Compound & Space group & Case & experiment & Method & Remark & Result \\
\hline
Cu3Ti-type Cu$_3$Sn & - & (100) slab, 8.5 Å film & - & DFT (LDA) & - & density of states within about 0.2 eV of the Fermi energy 0.305 states/eV per atom \\
hcp metallic silver & #194 & (0001) slab, 12.0 Å film & Ag (Fm-3m): mean surface energy = 1.14 J/m² (crystal-vapour) & DFT-PBE & - & surface formation energy 0.75 J/m² \\
Hf$_2$TiN$_3$ & #139 & V$_{\mathrm{N}}^{×}$ (next to 5 Hf and 1 Ti), 30-atom cell, from the pure elements & - & DFT-PBE & doubtful: it includes the strain energy of another functional's geometry & formation enthalpy 3.49 eV \\
MoRu$_3$ & #194 & (0001) slab, 10.7 Å film & - & DFT (LDA) & - & workfunction 5.01 eV \\
TiIrSi2 & P21/m & (001) surface, 18.1 Å film & - & PET-OMat-S (machine-learned potential) & - & surface formation energy 1.82 J/m² \\
Bi$_4$Sn$_3$GeO$_{14}$ & #166 & - & - & SevenNet-l3i5+D3(BJ) (machine-learned potential) & - & bulk modulus K 174 GPa \\
Ta$_2$W$_3$N$_5$ & #187 & C$_{\mathrm{N}}$ (next to 6 Ta), 20% C & - & DFT-PBE & - & lattice parameter a 2.929 Å; c-axis lattice parameter 14.44 Å; average distance from the dopant site to its 6 nearest neighbors 2.222 Å; lattice volume change on a per-atom basis 1.181 % \\
KFe2As2 & I4/mmm & (101) surface, 7.1 Å film & - & DFT-PBE & - & workfunction 3.65 eV \\
BaSi (barium monosilicide) & #63 & (001) slab, 4.1 Å film & - & DFT-PBEsol & - & workfunction 2.27 eV \\
β-trisilicon tetranitride & #176 & (0001) slab, 5.8 Å film & Si3N4 (phase not stated): mean surface energy = 1.8 J/m² (clean powder surface) & PBE+D3(BJ) & doubtful: it includes the strain energy of another functional's geometry & surface formation energy 2.95 J/m² \\
corundum-type diindium trioxide & - & (0001) slab, 9.7 Å film & In2O3 (Ia-3): electron affinity = 4.5 eV & PBE0@PBE & - & EA 4.58 eV \\
CaMgSiCO$_6$ & #146 & - & - & DFT-PBEsol & - & ρ$_{calc}$ 2.904 g cm⁻³; mean nearest-neighbour distance 1.583 Å; lattice parameter a 5.006 Å; c-axis lattice parameter 15.84 Å; mean nearest-neighbour (NN) distance of carbon for a coordination number of 3 1.299 Å; mean nearest-neighbour (NN) distance of silicon for a coordination number of 3 1.572 Å \\
TiPtSi2 & - & (010) film, about 11 Å thick (on the ordered crystal's own axes) & - & rVV10 & - & calculated energy band gap 0.00 eV \\
InGa$_2$AlO$_6$ & #8 & - & - & DFT-PBEsol & - & lattice parameter a 12.42 Å; length of lattice vector b 3.095 Å; c-axis lattice parameter 5.919 Å \\
ordered Ga$_{0.5}$Al$_{0.5}$Sb & #160 & (11$\bar{2}$0) slab, 8.7 Å film & - & DFT-PBEsol & - & EA 4.13 eV \\
ordered Ge$_{0.8}$Si$_{0.2}$ & #8 & Al$_{\mathrm{Ge}}$ (site 1 of 8), 1 in 24 & - & DFT-PBE & - & lattice parameter a 6.981 Å; length of lattice vector b 4.032 Å; c-axis lattice parameter 16.66 Å; average distance from the dopant site to its 4 nearest neighbors 2.481 Å; lattice volume change on a per-atom basis 0.240 % \\
ordered Mg$_{0.5}$Zn$_{0.5}$Se & #186 & (10$\bar{1}$0) slab, 3.6 Å film & - & DFT-PBE & - & VBM depth below vacuum 5.99 eV \\
SrHfP$_2$ & #166 & Y$_{\mathrm{Sr}}$, 1 in 7 & - & DFT-PBEsol & - & lattice parameter a 3.847 Å; c-axis lattice parameter 20.08 Å; average distance from the dopant site to its 6 nearest neighbors 2.863 Å; lattice volume change on a per-atom basis -1.892 % \\
ordered AlP$_{0.2}$As$_{0.8}$ & #82 & (100) slab, 17.8 Å film & - & DFT (LDA) & doubtful: it includes the strain energy of another functional's geometry & surface formation energy 1.54 J/m² \\
Mg$_2$Cd$_2$ZnS$_3$Se$_2$ & #1 & - & - & TASK & - & hole effective mass (harmonic mean over directions) 0.791 m0 \\
ordered Ge$_{0.5}$Si$_{0.5}$O$_2$ & #65 & - & - & DFT-PBE & - & lattice parameter a 6.144 Å; length of lattice vector b 6.207 Å; c-axis lattice parameter 2.809 Å \\
ordered Ta$_{0.5}$Nb$_{0.5}$N & #164 & (10$\bar{1}$0) slab, 7.5 Å film & - & DFT-PBEsol & - & workfunction 4.30 eV \\
CoCuSi$_2$ & #31 & - & - & PET-OMat-S (machine-learned potential) & doubtful: it relaxed to a cell whose proportions differ from the given one's by over 8% & enthalpy of formation -0.19 eV atom⁻¹ \\
YSc$_5$N$_6$ & #12 & - & - & PET-OMAD-S (machine-learned potential) & - & enthalpy of formation -2.03 eV atom⁻¹ \\